Simulation summary

optB88-vdW//rev-vdW-DF2 predicts that the reaction Ru(PhEt)(chd)* → Ru(chd)* + PhEt* on Ru(10-15) precovered with 5.9 CO per nm² (1.69 nm² cell, PhEt: ethylbenzene, chd: 1,3-cyclohexadiene) (remark: the same calculation in rev-vdW-DF2 missed its lab check on clean surfaces' barriers) has a transition-state level on the energy profile, with the gas-phase reactant as zero of -4.23 eV.

G0W0@ωB97X-D3(BJ)//ωB97X-D3(BJ) gives gaseous PCl2(NEtMe) (name: dichloro(ethylmethylamino)phosphine) an ionisation energy of occupied level 1, counted from the highest, degenerate levels grouped of 9.6 eV, an ionisation energy of occupied level 2, counted from the highest, degenerate levels grouped of 9.9 eV, an ionisation energy of occupied level 3, counted from the highest, degenerate levels grouped of 11.2 eV, an ionisation energy of occupied level 4, counted from the highest, degenerate levels grouped of 11.7 eV, an ionisation energy of occupied level 5, counted from the highest, degenerate levels grouped of 12.0 eV and an ionisation energy of occupied level 6, counted from the highest, degenerate levels grouped of 12.9 eV.